Calculated properties

Compound & System & Functional & Remark & Isotropic ¹³C hyperfine coupling a [MHz] & Axial ¹³C hyperfine coupling b (A∥ = a + 2b) [MHz] & Net spin on the atom (in its Voronoi cell) [electrons] \\
\hline
4H-silicon carbide & Ag_{i} center, 4H polytype, charge 0, spin 1/2, about Cs symmetry, nucleus: C with 4 Si at 1.79 to 1.91 Å, 1.79 Å from the atom with the most spin & DD-PBE0 on HSE06 geometries & this charge is never the stable one & 33.0 & 3.52 & 0.039 \\